Computed values

## wurtzite-stannite Li2CdGeS4
HSEsol results
calculated minimum direct energy gap: 3.45 eV
ρ_calc: 3.27 g/cc
decomposition energy ΔEd (compound minus competing phases): -11 meV/atom
measured: band gap 3.15 eV

## La2AuO2F3 (space group C2/m)
HSE06 hybrid DFT results
calculated minimum direct energy gap: 4.89 eV
ρ_calc: 6.37 g/cc
decomposition energy ΔEd (compound minus competing phases): 80 meV/atom

## CaMg3(CO3)4 (space group R32)
HSE06 hybrid DFT results
calculated minimum direct energy gap: 7.04 eV

## monoclinic BaGeS3 (space group P21/c, monoclinic)
HSE06 hybrid DFT results
calculated minimum direct energy gap: 2.62 eV

## tetragonal LiTlO (space group P4/nmm, tetragonal)
HSE06 hybrid DFT results
calculated minimum direct energy gap: 1.88 eV

## monoclinic NiB2O4 (space group C2/c, monoclinic)
r2SCAN+U results
calculated minimum direct energy gap: 4.05 eV

## FeMoO4 (space group C2/m)
r2SCAN meta-GGA results
calculated minimum direct energy gap: 0.53 eV

## orthorhombic BaCu4S3 (space group Cmcm, orthorhombic)
HSE06 hybrid DFT results
calculated minimum direct energy gap: 1.19 eV

## trigonal K2In4O7 (space group P-31m, trigonal)
r2SCAN meta-GGA results
calculated minimum direct energy gap: 2.10 eV

## tetragonal RbNaPbTe2 (space group I-4m2, tetragonal)
HSEsol results
calculated minimum direct energy gap: 1.19 eV
ρ_calc: 4.88 g/cc
decomposition energy ΔEd (compound minus competing phases): 99 meV/atom

## LiAl2SbO6 (space group R3)
HSE06 hybrid DFT results
calculated minimum direct energy gap: 5.11 eV

## orthorhombic Ac4Te5S (space group Pmc21, orthorhombic)
r2SCAN+rVV10 results
calculated minimum direct energy gap: 0.84 eV

## monoclinic BaCuS2 (space group P21/c, monoclinic)
r2SCAN meta-GGA results
calculated minimum direct energy gap: 1.81 eV

## orthorhombic K2TiSe3 (space group Cmc21, orthorhombic)
DFT (PBE) results
calculated minimum direct energy gap: 0.87 eV

## rhombohedral AgTaCl6 (space group R-3, rhombohedral)
HSE06 hybrid DFT results
calculated minimum direct energy gap: 3.07 eV

## MgCdS2 (space group F-43m)
HSE06 hybrid DFT results
calculated minimum direct energy gap: 3.00 eV

## orthorhombic Cs2PbO3 (space group Cmcm, orthorhombic)
HSE06 hybrid DFT results
calculated minimum direct energy gap: 2.98 eV

## NiAlCrO4 (space group P4122)
r2SCAN+U results
calculated minimum direct energy gap: 3.63 eV

## orthorhombic Mg2TaN3 (space group Cmc21, orthorhombic)
HSE06 hybrid DFT results
calculated minimum direct energy gap: 4.39 eV
ρ_calc: 5.71 g/cc
decomposition energy ΔEd (compound minus competing phases): 54 meV/atom

## 3R-ZrCl2 (space group R3m)
r2SCAN meta-GGA results
calculated minimum direct energy gap: 1.60 eV

## monoclinic Li3Ni2RuO6 (space group C2/m, monoclinic)
r2SCAN+U results
calculated minimum direct energy gap: 1.23 eV

## tetragonal LiZn2AlTe4 (space group I-42m, tetragonal)
HSE06 hybrid DFT results
calculated minimum direct energy gap: 2.62 eV

## cubic WSBr (space group F-43m, cubic)
HSE06 hybrid DFT results
calculated minimum direct energy gap: 1.93 eV

## tetragonal B5H9 (space group I4mm, tetragonal)
r2SCAN+D4 results
calculated minimum direct energy gap: 6.22 eV

## alpha-Sr3(PO4)2
r2SCAN meta-GGA results
calculated minimum direct energy gap: 6.61 eV

## hexagonal IrTeI (space group P63mc, hexagonal)
HSE06 hybrid DFT results
calculated minimum direct energy gap: 1.82 eV

## KMgBr3 (space group Pnma)
r2SCAN meta-GGA results
calculated minimum direct energy gap: 4.27 eV

## γ-MgH2 (space group Pbcn)
HSE06 hybrid DFT results
calculated minimum direct energy gap: 4.88 eV

## NaMgI3 (space group C2/m)
HSE06 hybrid DFT results
calculated minimum direct energy gap: 4.30 eV

## Heusler Ru2TiSn
HSE06 hybrid DFT results
calculated minimum direct energy gap: 0.72 eV

## K2CuSb (space group Cmcm)
DFT (PBE) results
calculated minimum direct energy gap: 1.28 eV

## triclinic CsSbSe3 (space group P-1, triclinic)
HSE06 hybrid DFT results
calculated minimum direct energy gap: 1.66 eV